Computed values

Within r2SCAN, AsCaO6V (Cm, No. 8) (+0.5% equibiaxial strain in (001)) (remark: doubtful) is found to have an effective mass of electrons of 4.69 m0. Within PBE, Li2NbO6Sb (R3, No. 146) (R3-ordered, unlike-pair fraction 77%) (remark: doubtful: it includes the strain energy of another functional's geometry) is found to have an energy per atom referenced to the R3-ordered phase with 46% unlike pairs of -13.74 meV/atom. Within PBE, NaPSn (P6_3mc, No. 186) (+3% equibiaxial strain in (10-10)) (remark: without LO-TO splitting) is found to have a highest phonon wavenumber at q = 0 (without LO–TO splitting) of 301 cm⁻¹. Within WC, Al2AsGaN2 (P2_1, No. 4) is found to have an effective mass of electrons of 0.18 m0.